{"formula": "B2Al4Sb5As", "sg": "P3m1", "xc": "HSE06", "remark": "without LO-TO splitting", "highest Γ-point phonon frequency [cm^-1]": 607}
{"formula": "monoclinic NbOsRh2", "sg": "C2/m", "xc": "HSE06", "calculated energy band gap [eV]": 0.00}
{"formula": "rhombohedral Cd2Zn3SSe4", "sg": "R3m", "xc": "HSE06", "calculated minimum direct band gap [eV]": 1.824}
{"formula": "tetragonal Mn2FeAl3", "sg": "P4/mmm", "xc": "GGA-PBEsol", "ΔHf [eV atom⁻¹]": -0.27}